| Formula | Symmetry | Method | Energy separation between the highest and second-highest valence bands at the VBM k-point [eV] |
|---|---|---|---|
| Ca2O7Sb2 | Imma, No. 74 | a calculation of effective masses (r²SCAN on HSE06's structure, without spin-orbit coupling) | 0.29 |
| α-H2Mg | P42/mnm, No. 136 | a calculation of effective masses (r²SCAN on HSE06's structure, without spin-orbit coupling) | 1.79 |
| LiNaTe | P4/nmm, No. 129 | a calculation of effective masses (r²SCAN on HSE06+D3's structure, without spin-orbit coupling) | 0.00 |
| F6Ga3NaO8Se2 | R-3m, No. 166 | a calculation of effective masses (r²SCAN on HSE06's structure, without spin-orbit coupling) | 0.15 |